pristine Ru(0001), Hf atom (bonded to H and 8 C, and to 4 Ru of the surface) of intact adsorbed HfCp2Me2, coverage 0.99 × 10¹⁴ cm⁻² by r²SCAN+rVV10 (remark: partly dissociated, with a bond stretched by over 18%) → hafnium–hydrogen bond length 2.17 Å, shortest Hf–C bond length 2.43 Å, longest Hf-C bond distance 2.76 Å, distance from Hf to the nearest surface Ru atom 2.60 Å, largest Hf(adsorbate)–Ru(surface) bond distance 3.35 Å, height z (z = 0 at the top heavy atom of the adsorbate-free surface) 2.3 Å